DFT results

At the r2SCAN level, a Ga atom (bonded to 5 O; 3.88 Å from the defect) at interstitial H (charge -1; as a hydroxyl; nearest metals Ga at 2.5 Å, Ga at 2.6 Å, Ga at 2.6 Å, In at 2.7 Å and Ga at 3.4 Å) in amorphous multicomponent oxide with In, Ga and Zn cations in a mole ratio of 1:2:1 (remark: not checked against measurements; a learned potential made the glass; metals trap two of the electrons, and in HSE06 such forms are almost never as stable as charge +1; includes a lasting rearrangement of the glass; without the cell's charged background, about 0.2 eV higher per unit of positive charge; with the core hole its sign may differ) shows an initial-state Ga 1s binding-energy shift (relative to its element's mean in the defect-free film) of -0.34 eV and an initial-state Ga 1s binding-energy shift (relative to the same atom without the defect) of -0.08 eV.
According to PBE0-D3(BJ)/SMD//B3LYP-D4 with no outer waters, [SnCl$_{3}$(H$_{2}$O)$_{3}$]⁺(aq) + Cl⁻(aq) ⇌ [SnCl$_{4}$(H$_{2}$O)$_{2}$](aq) + H$_{2}$O (remark: the same calculation in ωB97M-V/SMD missed its lab check; the method's mean absolute error on like measurements is 8.8 log units) has a log10 of the binding constant at 25 °C of 14.2.